Computed values

Q: What does hybrid DFT (HSE06) give for the C_B-C_B complex in h-boron nitride (P6_3/mmc) (expt. lattice, q = +1, C2v)?
A: The mean C–N bond length over 3 bonds for the other of the two C atoms in the defect is 1.392 Å and the average distance between one of the two defect C atoms and 3 neighboring N atoms is 1.392 Å.